Simulation summary

compound & space group & expt. & method & result \\
\hline
cubic CsGeCl$_3$ & - & CsGeCl3 (hexagonal): density = 3.15 g/cm³ (298 K) & r²SCAN+rVV10 & density 3.61 g/cm³; energy above competing phases 20 meV/atom; cohesive energy 3.33 eV/atom \\
VBr$_2$ & No. 34 & VBr2 (P-3m1): density = 4.52 g/cm³ (298 K), cohesive energy = 3.81 eV per atom (heats of formation) & r²SCAN+rVV10 & density 4.76 g/cm³; energy above competing phases 55 meV/atom; cohesive energy 3.86 eV/atom \\
LiNbO2 & P63/mmc & - & r2SCAN & density 5.75 g/cm³; cohesive energy 6.03 eV/atom \\
ZrVF$_6$ & No. 194 & - & r²SCAN+U & density 3.13 g/cm³; energy above competing phases 52 meV/atom \\